Computed values

Cr5Rh6Ga in #71 by r2SCAN meta-GGA -> E above hull 21 meV atom⁻¹
Cu3AsO6 in #15 by r2SCAN meta-GGA -> E above hull 74 meV atom⁻¹, cohesive energy per atom 4.02 eV/atom, density ρ 5.92 g/cm3
ZnP4 in #92 by r2SCAN meta-GGA -> E above hull 57 meV atom⁻¹
Sr6GeN2 in C2/m by r2SCAN+rVV10 -> E above hull 85 meV atom⁻¹, cohesive energy per atom 3.43 eV/atom, density ρ 3.72 g/cm3
Ta2PdTe6 in #12 by r2SCAN+rVV10 -> E above hull 18 meV atom⁻¹
CsKEu2I6 in #38 by r2SCAN+rVV10 -> E above hull 53 meV atom⁻¹
Ti5AuZn4 in #47 by r2SCAN meta-GGA -> E above hull 30 meV atom⁻¹, N(EF) 0.51 per eV per atom, Sommerfeld parameter γ from the bare DOS at EF 11.9 mJ/(mol K²)
CsNaBiF6 in P-31c by r2SCAN meta-GGA -> E above hull 67 meV atom⁻¹, cohesive energy per atom 3.63 eV/atom, density ρ 4.02 g/cm3, E_form (SOC) -2.534 eV/atom
Ca2BiZrO6 in #146 by r2SCAN meta-GGA -> E above hull 67 meV atom⁻¹, cohesive energy per atom 5.66 eV/atom, E_form (SOC) -2.690 eV/atom
Ba4AgI5 in #71 by r2SCAN+rVV10 -> E above hull 77 meV atom⁻¹, cohesive energy per atom 3.48 eV/atom, N(EF) 0.19 per eV per atom, Sommerfeld parameter γ from the bare DOS at EF 4.6 mJ/(mol K²), density ρ 4.62 g/cm3, E_form (SOC) -1.532 eV/atom
Ca6Al2O in #12 by r2SCAN meta-GGA -> E above hull 51 meV atom⁻¹, cohesive energy per atom 3.32 eV/atom, N(EF) 0.12 per eV per atom, Sommerfeld parameter γ from the bare DOS at EF 2.52 mJ/(mol K²)
Rh2CrIn in #139 by r2SCAN meta-GGA -> E above hull 21 meV atom⁻¹
Fe6Al5Ge in P2/m by r2SCAN meta-GGA -> E above hull 59 meV atom⁻¹, N(EF) 0.26 per eV per atom, Sommerfeld parameter γ from the bare DOS at EF 7.4 mJ/(mol K²)
In5Sn in #12 by r2SCAN meta-GGA -> E above hull 38 meV atom⁻¹
CrCo in #221 by r2SCAN meta-GGA -> E above hull 179 meV atom⁻¹, cohesive energy per atom 3.93 eV/atom, N(EF) 0.60 per eV per atom, Sommerfeld parameter γ from the bare DOS at EF 2.84 mJ/(mol K²), density ρ 8.09 g/cm3
Sm3Ir2Si2 in #63 by r2SCAN meta-GGA -> E above hull 0.0 meV atom⁻¹, E_form (SOC) -1.022 eV/atom